crystal & space group & case & method & theoretical smallest direct gap [eV] \\
\hline
Cd$_6$SeS$_3$Te$_2$ & C2 & [100]–[010] shear strain: +2.4% & AM05 & 0.503 \\
ScSb$_2$Se$_2$S$_2$Br & C2/m & - & DD-r²SCANH & 2.125 \\